LDA run on InAl3P2As2 (Pm, #6) finished: calculated minimum direct band gap = 1.071 eV
HSE06 run on 1T-ZrS2, using the ZrSe2 cell parameters finished: calculated minimum direct band gap = 2.482 eV
HSE06@PBE run on NaO (P-62m) finished: calculated minimum direct band gap = 4.423 eV
HSE06@PBE run on GeSiO2S2 (C2, #5), +2.25% [010]/[100] shear strain finished: calculated minimum direct band gap = 3.571 eV
HSEsol run on GeSi7 (Pm, #6), using the SnSi7 cell parameters finished: calculated minimum direct band gap = 1.025 eV
HSE06@PBE run on cubic In2Ge2O7 finished: calculated minimum direct band gap = 3.042 eV [measured: In2Ge2O7 (C2/m): band gap 4.43 eV]
HSE06@PBE run on CdZnS2 (P3m1, #156) finished: calculated minimum direct band gap = 2.392 eV
PBEsol run on Li2SeO4 (Cmcm, #63), using the Li2SO4 cell parameters finished: calculated minimum direct band gap = 3.847 eV
LDA run on InBiPBr, 2D slab, isotropic in-plane strain of +4% (remark: doubtful: the gap is so narrow that the bands may be crossed or inverted) finished: calculated minimum direct band gap = 0.098 eV
PBE0@PBE run on LiTaO3 (C2/c, #15), (100) in-plane biaxial strain of -2% finished: calculated minimum direct band gap = 6.743 eV [measured: unstrained LiTaO3 (R3c): smallest direct gap 4.9 eV (298 K)]
PBEsol run on AlIn4GaS6, 2D slab finished: calculated minimum direct band gap = 1.852 eV
PBE run on magnesite (MgCO3) (R-3c) finished: calculated minimum direct band gap = 5.606 eV
B3LYP run on PbAl2ZrO6 (R32) finished: calculated minimum direct band gap = 4.296 eV
PBEsol run on cubic perovskite TlCdCl3 finished: calculated minimum direct band gap = 2.731 eV
HSE06@PBE run on Ga2SeS (P3m1, #156), -1% strain applied along the [1-100] axis finished: calculated minimum direct band gap = 1.974 eV
HSE06@PBE run on LaYNb2O8 (P2, #3) finished: calculated minimum direct band gap = 5.699 eV